Computed values

1. B2 AlNi (space group Pm-3m): WC calculated VBM–CBM gap 0.00 eV [observed: band gap 0 eV (CsCl structure, metallic, no gap)]
2. ZrTiS4 (space group P-4m2), at 8 GPa: GGA-PBEsol a-axis length 4.182 Å, c 6.016 Å, mass density 4.219 g/cm^3, average nearest-neighbor distance 2.437 Å, minimum distance from Ti to its nearest neighbors 2.401 Å, maximum first-shell Ti–neighbour separation r_max 2.401 Å
3. VTaSi4 (space group P2), +2% isotropic strain within the (100) plane: r²SCAN mean density of states in a window of roughly ±0.4 eV centred on EF 0.377 states/eV per atom
4. Sb2OTe2, sheet, -0.75% biaxial strain in its plane: PBE+D3(BJ) electron affinity 3.75 eV
5. beta-silicon carbide: revPBE bulk elastic modulus 211 GPa [observed: bulk modulus 224 GPa (β (cubic))]
6. Cd2I3Cl (space group R-3m), under biaxial strain of +1.6% in the (0001) plane, other dimensions fixed: vdW-DF-cx electron effective mass m* 0.45 m0
7. TaZr2GeO8 (space group P-4m2): GGA-PBEsol (remark: doubtful) mean density of states in a window of roughly ±0.4 eV centred on EF 0.200 states/eV per atom
8. Mo3TaSe8 (space group P-6m2), -0.8% isotropic strain within the (0001) plane: PBE+D3(BJ) average volume per atom 19.9 Å³/atom